HSE06-D3(BJ)//r2SCAN+rVV10 run on OH-terminated amorphous SiO2 (4.1 OH nm⁻²), etch step (*O)3SiF + MeOH(g) → (*O)2SiF(OCH3) + *OH (MeOH breaking the Si-O back bond), at the Si that starts bonded to F at 1.58, O at 1.60, O at 1.61 and O at 1.63 Å, whose 1.63 Å bond breaks, 1.45 nm² cell (remark: r2SCAN+rVV10 missed its lab check on barriers; one patch of a glass that a learned potential made; one site of one small amorphous model; the reference surface relaxed to a lower form; the surface is metastable, as it has a lower form) finished: activation barrier (from the adsorbed state) = 1.48 eV, transition-state energy (relative to the separated reactants) = 0.87 eV, reverse barrier = 1.98 eV
HSE06-D3(BJ)//r2SCAN+rVV10 run on otherwise hydrogen-terminated Si(001) 2x1 surface with rebonded SB-type steps, reaction NH3(g) → NH2* + H* (dissociative adsorption) at two neighbouring rebonded atoms at a step's foot (bare Si and bare Si), 4.73 nm² cell (remark: r2SCAN+rVV10 missed its lab check on barriers) finished: activation barrier (from the adsorbed state) = 0.44 eV, transition-state energy (relative to the separated reactants) = -0.94 eV, reverse barrier = 1.56 eV